{"formula": "amorphous-phase Y2Si2O7", "case": "reaction Y-O + H2O → Y-OH + H-O of one molecule with one Y-O bond, at one 2.31 Å bond picked as typical, with the attacked Y bonded to 7 O, and the leaving O to 1 Si and 2 Y at angles of 87° and 127° to the bond, in the product", "xc": "r2SCAN+rVV10", "remark": "a learned potential made the glass; other bonds change too; the attacked bond doesn't fully break", "Bader charge on the attacked Y atom [e]": 2.28, "Bader charge on the leaving O atom [e]": -1.51, "Bader charge on the O atom of the molecule [e]": -1.38, "AIM charge on the hydrogen atom being transferred [e]": 0.64}
{"formula": "amorphous-phase Y2O3", "case": "reaction Y-O + H2O → Y-OH + H-O of one molecule with one Y-O bond, at one 2.27 Å bond picked for a low product and as typical, with the attacked Y bonded to 7 O, and the leaving O to 4 Y at angles of 93°, 123° and 133° to the bond, before the molecule comes", "xc": "r2SCAN+rVV10", "remark": "a learned potential made the glass", "Bader charge on the attacked Y atom [e]": 2.25, "Bader charge on the leaving O atom [e]": -1.45}